First-principles data

orthorhombic AlWS<sub>4</sub> (space group Cmmm), sheared by +3.6% between the [100] and [001] axes
functional: MACE-MPA-0 (machine-learned potential)
lowest optical phonon at the zone centre (negative if imaginary): -108.6 cm⁻¹

chalcopyrite CdGeP<sub>2</sub> (space group I-42d), -3% (110) biaxial strain
functional: HISS
lowest optical phonon at the zone centre (negative if imaginary): 68.74 cm⁻¹